Pbcn W2C(111) on P41212 SiO2(001) was studied in r2SCAN+rVV10 with HSE06 band edges (remark: this method failed a lab check: a barrier's change between two metals on one substrate), where its n-type barrier height equals 3.23 eV and its p-type barrier height equals 4.32 eV.
Within r2SCAN+rVV10, P6/mmm AlB$_2$ (0001) on a P$\bar{4}$m2 Si$_3$Ge (112) [diamond structure (110)] substrate is found to have a shortest film–substrate distance of 2.03 angstrom and an interface dipole of 1.23 eV.
fluorine interstitial at the TiN(001)/Si(001) interface (1.35×10¹⁴/cm²) was studied in DFT-HSE06 (remark: the contact is strongly strained; an idealized interface; the same calculation in r2SCAN failed its lab check), where its interstitial energy in the silicon interior with respect to the main interface site equals 2.59 eV, its energy of an interstitial at the interface relative to the main interface site equals 0.00 eV and its energy difference, bulk interstitial in TiN minus principal interface site equals 5.39 eV.
Pm$\bar{3}$m TbHg (110) on a Fm$\bar{3}$m CaF$_2$ (110) substrate was studied in r2SCAN+rVV10 (remark: this method failed a lab check: work of separation), where its interface separation energy equals 1.25 J m⁻².
R$\bar{3}$m BaSiF$_6$ (11$\bar{2}$0) on a P6$_3$/mmc MoSe$_2$ (0001) substrate was studied in r2SCAN+rVV10, where its interface separation energy equals 0.26 J m⁻², its shortest film–substrate distance equals 3.05 angstrom and its interface dipole equals 0.22 eV.
Within r2SCAN+rVV10, Fd$\bar{3}$m SrPd$_2$ (110) on a P$\bar{6}$2m CaP (10$\bar{1}$0) substrate is found to have a shortest film–substrate distance of 2.49 angstrom and an interface dipole of 0.78 eV.
Pmc21 ScAlN2(010) [wurtzite (10-10)] on F-43m InP(110) was studied in r2SCAN+rVV10, where its interface separation energy equals 1.24 J m⁻², its shortest film–substrate distance equals 1.76 angstrom and its interface dipole equals -2.68 eV.
I$\bar{4}$2d CuAlTe$_2$ (001) grown on P$\bar{4}$m2 InGaAs$_2$ (001) [zincblende (100)], lattice match 4 was studied in DFT-HSE06 (remark: not checked against measurements), where its band offset VBM(film) − VBM(substrate) equals 0.31 eV and its band offset CBM(film) − CBM(substrate) equals 1.83 eV.
Within r2SCAN+rVV10, Pm$\bar{3}$m HoRh (111) on a P6$_3$/mmc WS$_2$ (0001) substrate is found to have a shortest film–substrate distance of 2.32 angstrom and an interface dipole of -0.41 eV.
Within r2SCAN+rVV10, Cu (111) in contact with WSi$_2$ (101) (molybdenum disilicide type) is found to have a work of interfacial separation per unit area of 3.36 J m⁻², a W$_{ad}$ (capped at 2γ_metal) of 3.36 J m⁻², a θ$_c$ of 35 degrees and an equilibrium interface separation d$_{eq}$ of 1.80 angstrom.
Within r2SCAN+rVV10, I4/mmm Pt2Si(112) on P-43m Cu3NbSe4(110) (remark: this method failed a lab check: work of separation) is found to have an interface separation energy of 1.11 J m⁻².
Within HSE06 + SOC, the In$_{0.4375}$Ga$_{0.5625}$As$_{0.5625}$P$_{0.4375}$–GaAs$_{0.4375}$P$_{0.5625}$ heterointerface, coherently strained to (110)-oriented GaAs is found to have a band offset CBM(second layer) − CBM(first layer) of 0.236 eV, a band offset VBM(first layer) − VBM(second layer) of 0.119 eV, a calculated E$_g$(first layer) of 1.309 eV and a calculated E$_g$(second layer) of 1.664 eV.